Simulation summary

r²SCAN+SOC predicts that a neutral Pt-on-Si antisite (9-fold site) in NiPt2Si4 (space group R-3m) (28-atom supercell, elemental reference states) has a defect formation enthalpy ΔHf of 0.39 eV.
HSE06 hybrid DFT predicts that a neutral Rh-on-Ni antisite in NiRhIrHf (space group Pmmm) (32-atom host supercell) has a near-Fermi-level density of states (DOS, window half-width ≈ 0.4 eV) of 0.536 states/eV per atom.
r2SCAN meta-GGA gives substitutional Sn on the Bi site (site 2 of 2) in InBi2ScO6 (space group R3) (1 of 8 replaced) a substitution energy E_sub of 0.49 eV.
HISS predicts that a (100)-oriented film of Ir3W (~9 Å slab cut parallel to {0001} of the hexagonal parent structure, with Co occupying the outermost Ir sites) has a magnetic moment of 0.65 μ_B/atom.
PBEsol+DMFT gives an AlAg2Co3(100) slab (space group C2/m) (film thickness 8.1 Å) a largest persistent d-electron local moment in the paramagnet of 1.347 Bohr magnetons, a largest instantaneous d-shell moment m_inst of 1.740 Bohr magnetons and a QP mass enhancement of 3.693.
r2SCAN meta-GGA gives substitutional La on the Ba site in cubic double perovskite ReZnBa2O6 (1 of 8 replaced) a net spin magnetic moment per cell of 5 Bohr magnetons and a largest on-site spin moment of 0.687 Bohr magnetons.
DFT-LDA predicts that a (010)-oriented film of Co3RbO6 (~13 Å thick, indexed on the ordered crystal's axes, outermost Co replaced by Rh) has a magnetic moment of 0.19 μ_B/atom.
r2SCAN meta-GGA gives substitutional Zn on the Al site in AlAu (space group Pnma) (doped with 6.25% zinc) a unit-cell edge length a of 6.236 Å, a b-axis lattice constant of 3.483 Å, a unit-cell edge length c of 6.327 Å, a ⟨d⟩ from the doped site to its 8 NNs of 2.737 Å and a relative variation of the volume per atom of -0.421 %.
N12 gives Cu4As (space group I4/m) a lowest zone-centre optic mode frequency (negative when imaginary) of 109.8 1/cm.
HSE06 hybrid DFT gives InAl2P3 (space group Cc) a calculated energy band gap of 2.31 eV.
EV93 gives a Ni2PtCo4(11-20) slab (space group R3m) (film thickness 3.8 Å) a WF of 4.01 eV.
r²SCAN+SOC gives substitutional Sb on the As site in In2La5As (space group I4/mcm) (1 of 4 replaced) (remark: doubtful: it includes the strain energy of another functional's geometry) a substitution energy E_sub of 0.00 eV.
GGA-PBEsol predicts that a neutral Nb vacancy (site 1 of 4) in TaNb7P8 (space group Cmm2) (32-atom cell, from the pure elements) has a defect formation enthalpy ΔHf of 4.85 eV.
HSEsol predicts that substitutional Sn on the Mg site (site 1 of 2) in Mg4SrBa5 (space group P4/mmm) (1 of 16 replaced) has a near-Fermi-level density of states (DOS, window half-width ≈ 0.4 eV) of 0.842 states/eV per atom.
PBEsol+DMFT gives Cr2NiS4 (space group C2/m) a largest persistent d-electron local moment in the paramagnet of 2.623 Bohr magnetons and a largest instantaneous d-shell moment m_inst of 2.991 Bohr magnetons.
rev-vdW-DF2 predicts that substitutional Cl on the F site in AgPtF6 (space group R-3) (1 of 24 replaced) has a near-Fermi-level density of states (DOS, window half-width ≈ 0.4 eV) of 0.708 states/eV per atom.
GGA-PBEsol gives a neutral O vacancy (site 3 of 3) in Ca3SiO5 (space group P63mc) (36-atom cell) a calculated max. energy gap near EF of 2.469 eV and a calculated highest occupied to lowest unoccupied eigenvalue gap of 2.469 eV.
GGA-PBEsol gives the (001) surface of Sr3Pt4Ge2 (space group C2/m) (8.5 Å film) a WF of 3.71 eV.
DFT-LDA gives substitutional Se on the Te site (next to 3 Hf) in a sheet of TiHf3Te8 (1 of 24 replaced) (remark: doubtful) a WF of 5.14 eV.
r2SCAN meta-GGA gives substitutional Sn on the Bi site in Bi2Pd4Ba (space group P4_2/mnm) (1 of 8 replaced) a substitution energy E_sub of -0.35 eV.
r2SCAN meta-GGA predicts that an In2F3(010) slab (space group C2/m) (film thickness 8.6 Å) has a mean nearest-neighbour distance of 2.176 Å, a separation of the film's two opposite outermost atomic planes of 7.158 Å and a minimum distance between any two atoms of 2.086 Å.
HISS gives ZnHgS2 (space group Cm) a calculated Eg^dir of 1.962 eV.
vdW-DF-cx predicts that Ru9Ir7 (space group P3m1) has a near-Fermi-level density of states (DOS, window half-width ≈ 0.4 eV) of 0.930 states/eV per atom.
r2SCAN meta-GGA predicts that a LaOH(110) slab (space group F-43m) (film thickness 6.0 Å) has a surface energy σ of 0.85 J m-2.